{"compound": "Rb2VSe5", "space_group": "C2, monoclinic", "system": "(001) surface plane, 4.9 Å thick film", "method": "DFT (r2SCAN)", "remark": "not the ground state", "surface energy [J/m²]": 0.2}
{"compound": "Ga3B5N7As", "space_group": "R3m, rhombohedral", "system": "Be substitutional on B (BeB) (site 3 of 5), Be doping level: 5%", "method": "r2SCAN+D3(BJ)", "lattice constant a [Å]": 2.745, "lattice constant c [Å]": 65.80, "mean distance from the doped site to its 4 nearest neighbours [Å]": 1.719, "change in volume per atom [%]": 0.744}
{"compound": "BaSrCu2O3", "space_group": "P-1, triclinic", "method": "MACE-MPA-0+D3(BJ) (machine-learned potential)", "transverse speed of sound in a polycrystal [km/s]": 1.919, "elastic Debye temperature [K]": 237.6}
{"compound": "La2Y3", "space_group": "R-3m, rhombohedral", "method": "DFT (r2SCAN)", "lattice constant a [Å]": 3.674, "lattice constant c [Å]": 44.39, "density [g/cm³]": 5.226, "mean distance to the nearest neighbour [Å]": 3.614, "shortest distance between two atoms [Å]": 3.572}
{"compound": "BaMnF4", "space_group": "Cmc21", "system": "(010) surface, 15.1 Å film", "method": "DFT (PBEsol)", "remark": "not the ground state", "surface energy [J/m²]": 0.3}
{"compound": "In8Te3Se3S2", "space_group": "Pm, monoclinic", "system": "Ga substitutional on In (GaIn) (site 7 of 8), sublattice concentration 1/16", "method": "optB86b-vdW", "remark": "doubtful: it includes the strain energy of another functional's geometry", "substitution energy [eV]": 0.0}
{"compound": "RuRh2Al3", "space_group": "P4/mmm", "system": "neutral Rh-on-Ru antisite, 24-atom cell, from the pure elements", "method": "PET-OMat-S (machine-learned potential)", "formation energy [eV]": -1.0}
{"compound": "K2PdSSe", "space_group": "Cm", "method": "DFT (r2SCAN)", "remark": "doubtful", "mean electron effective mass [electron masses]": 0.61}